ZrCo2Si2 in I4/mmm, no. 139, -2% biaxial strain in the (001) plane; r²SCAN; electronic DOS in a window of about ±0.2 eV centered on the Fermi energy 0.403 states/eV per atom
Zr2HfN3 in P-3m1, no. 164; PBE+rVV10L; electronic DOS in a window of about ±0.2 eV centered on the Fermi energy 0.305 states/eV per atom
V2Nb3CN4 in Amm2, no. 38, +4.5% biaxial strain in the (010) plane; MS2; electronic DOS in a window of about ±0.2 eV centered on the Fermi energy 0.421 states/eV per atom
TiKSe2 in R3m, no. 160; LDA; electronic DOS in a window of about ±0.2 eV centered on the Fermi energy 0.573 states/eV per atom; ⟨vF⟩ 2.189 10⁵ m/s; near-EF spin polarization 31.17 %; maximum local spin moment 0.738 μB
Pb2CGe in R3m, no. 160; r²SCAN; electronic DOS in a window of about ±0.2 eV centered on the Fermi energy 0.228 states/eV per atom; ⟨vF⟩ 5.832 10⁵ m/s
B2 AgMg; r²SCAN; electronic DOS in a window of about ±0.2 eV centered on the Fermi energy 0.275 states/eV per atom; ⟨vF⟩ 13.38 10⁵ m/s
B27-titanium monoboride; LDA; electronic DOS in a window of about ±0.2 eV centered on the Fermi energy 0.509 states/eV per atom
ordered Hf0.6Zr0.4N in I4/mmm, no. 139, +2.25% shear strain between [100] and [001]; PBEsol; electronic DOS in a window of about ±0.2 eV centered on the Fermi energy 0.308 states/eV per atom; strain energy 2.228 meV/atom; τ 2.779 GPa
Ti2Ni in Fm-3m, no. 225; LDA; electronic DOS in a window of about ±0.2 eV centered on the Fermi energy 1.795 states/eV per atom; ⟨vF⟩ 2.019 10⁵ m/s
AlNiLa2O6 in P4/mmm, no. 123; PBE; electronic DOS in a window of about ±0.2 eV centered on the Fermi energy 0.100 states/eV per atom; near-EF spin polarization 2.42 %
VNbC in P4/nmm, no. 129; WC; electronic DOS in a window of about ±0.2 eV centered on the Fermi energy 0.450 states/eV per atom
CuSbF2I2 in P4mm; PBE+D3(BJ); electronic DOS in a window of about ±0.2 eV centered on the Fermi energy 0.097 states/eV per atom
Ti2P4Se in P-6m2, no. 187; PW91; electronic DOS in a window of about ±0.2 eV centered on the Fermi energy 0.624 states/eV per atom
GaRhZr2 in Pmmm, no. 47; LDA; electronic DOS in a window of about ±0.2 eV centered on the Fermi energy 0.894 states/eV per atom; ⟨vF⟩ 3.620 10⁵ m/s
ordered AgSe0.5Te0.5 in R-3m, no. 166; PBE; electronic DOS in a window of about ±0.2 eV centered on the Fermi energy 0.523 states/eV per atom; ⟨vF⟩ 7.338 10⁵ m/s
CsCl-type AgLi in Pm-3m, no. 221; r²SCAN+D4; electronic DOS in a window of about ±0.2 eV centered on the Fermi energy 0.272 states/eV per atom
Ta2HfC3 in I4/mmm, no. 139, +0.8% uniaxial strain along [100]; WC; electronic DOS in a window of about ±0.2 eV centered on the Fermi energy 0.284 states/eV per atom
NiCoPd in I4mm, no. 107, on the lattice of FeCoNi; PBEsol; electronic DOS in a window of about ±0.2 eV centered on the Fermi energy 1.213 states/eV per atom; ⟨vF⟩ 2.010 10⁵ m/s; near-EF spin polarization -72.56 %; maximum local spin moment 1.806 μB
NiPtRu2Si4 in Pm, no. 6; LDA; electronic DOS in a window of about ±0.2 eV centered on the Fermi energy 0.218 states/eV per atom
NiPtCo2Si4 in Pm, no. 6, -1% biaxial strain in the (010) plane; vdW-DF-C09; electronic DOS in a window of about ±0.2 eV centered on the Fermi energy 0.279 states/eV per atom; strain energy 0.982 meV/atom; mean in-plane stress (negative in compression) -1.835 GPa
Mg4BaSi3 in P4/mmm, no. 123; PBE; electronic DOS in a window of about ±0.2 eV centered on the Fermi energy 0.168 states/eV per atom
BiAuNi2 in Fm-3m, no. 225; BLYP; electronic DOS in a window of about ±0.2 eV centered on the Fermi energy 0.669 states/eV per atom; ⟨vF⟩ 4.309 10⁵ m/s
AlRh4Zr2Sb in R-3m, no. 166; TPSS; electronic DOS in a window of about ±0.2 eV centered on the Fermi energy 0.408 states/eV per atom
Ni2HfSrSb2 in R3m, no. 160, +2% uniaxial strain along [1-100]; PBEsol; electronic DOS in a window of about ±0.2 eV centered on the Fermi energy 0.192 states/eV per atom; strain energy 3.137 meV/atom; uniaxial stress (tension positive) 2.451 GPa